Calculated properties

formula	space group	theory	result
Nb14IrGa	No. 65	r2SCAN	plasma frequency 4.66 eV; rms Fermi velocity 4.20 ×10⁵ m/s; resistivity times mean free path 10.2 ×10⁻¹⁶ Ω m²; lowest plasma frequency 3.91 eV; highest plasma frequency 5.69 eV; resistivity times mean free path along best axis 7.01 ×10⁻¹⁶ Ω m²
EuMnRhGe2	No. 119	r2SCAN	plasma frequency 1.96 eV; rms Fermi velocity 1.96 ×10⁵ m/s; resistivity times mean free path 26.9 ×10⁻¹⁶ Ω m²; lowest plasma frequency 1.70 eV; highest plasma frequency 2.09 eV; resistivity times mean free path along best axis 24.2 ×10⁻¹⁶ Ω m²
ordered Ba0.25Ca0.75Pd2	No. 156	r2SCAN	plasma frequency 2.42 eV; rms Fermi velocity 4.08 ×10⁵ m/s; resistivity times mean free path 36.3 ×10⁻¹⁶ Ω m²; lowest plasma frequency 1.85 eV; highest plasma frequency 2.66 eV; resistivity times mean free path along best axis 30.9 ×10⁻¹⁶ Ω m²
Zr4Pd7Ga6	No. 229	r2SCAN	plasma frequency 2.50 eV; rms Fermi velocity 2.85 ×10⁵ m/s; resistivity times mean free path 23.4 ×10⁻¹⁶ Ω m²
BaIn2Al	No. 63	r2SCAN	plasma frequency 3.77 eV; rms Fermi velocity 7.09 ×10⁵ m/s; resistivity times mean free path 25.7 ×10⁻¹⁶ Ω m²; lowest plasma frequency 2.91 eV; highest plasma frequency 4.76 eV; resistivity times mean free path along best axis 16.5 ×10⁻¹⁶ Ω m²
Mg6RuZn12	No. 148	r2SCAN	plasma frequency 4.60 eV; rms Fermi velocity 6.85 ×10⁵ m/s; resistivity times mean free path 17.2 ×10⁻¹⁶ Ω m²; lowest plasma frequency 4.06 eV; highest plasma frequency 4.85 eV; resistivity times mean free path along best axis 15.7 ×10⁻¹⁶ Ω m²
Ba2Pt3CuSn4	No. 115	r2SCAN	plasma frequency 4.17 eV; rms Fermi velocity 5.79 ×10⁵ m/s; resistivity times mean free path 17.5 ×10⁻¹⁶ Ω m²; lowest plasma frequency 3.32 eV; highest plasma frequency 4.54 eV; resistivity times mean free path along best axis 14.2 ×10⁻¹⁶ Ω m²
Ca3Zn4Sn2	No. 12	r2SCAN	plasma frequency 3.44 eV; rms Fermi velocity 5.85 ×10⁵ m/s; resistivity times mean free path 26.4 ×10⁻¹⁶ Ω m²; lowest plasma frequency 2.66 eV; highest plasma frequency 4.01 eV; resistivity times mean free path along best axis 19.9 ×10⁻¹⁶ Ω m²
NbRuIrPt	No. 47	r2SCAN	plasma frequency 5.57 eV; rms Fermi velocity 6.81 ×10⁵ m/s; resistivity times mean free path 11.3 ×10⁻¹⁶ Ω m²; lowest plasma frequency 5.09 eV; highest plasma frequency 6.10 eV; resistivity times mean free path along best axis 9.32 ×10⁻¹⁶ Ω m²
Sc4PdPt5	No. 12	r2SCAN	plasma frequency 3.63 eV; rms Fermi velocity 4.11 ×10⁵ m/s; resistivity times mean free path 16.7 ×10⁻¹⁶ Ω m²; lowest plasma frequency 3.01 eV; highest plasma frequency 3.91 eV; resistivity times mean free path along best axis 14.6 ×10⁻¹⁶ Ω m²
Zn6Ga5Al	C2/m	r2SCAN	plasma frequency 9.54 eV; rms Fermi velocity 14.8 ×10⁵ m/s; resistivity times mean free path 8.35 ×10⁻¹⁶ Ω m²; lowest plasma frequency 7.33 eV; highest plasma frequency 10.48 eV; resistivity times mean free path along best axis 6.98 ×10⁻¹⁶ Ω m²
Re7B3	No. 186	r2SCAN	plasma frequency 3.08 eV; rms Fermi velocity 3.07 ×10⁵ m/s; resistivity times mean free path 16.3 ×10⁻¹⁶ Ω m²; lowest plasma frequency 3.06 eV; highest plasma frequency 3.13 eV; resistivity times mean free path along best axis 15.6 ×10⁻¹⁶ Ω m²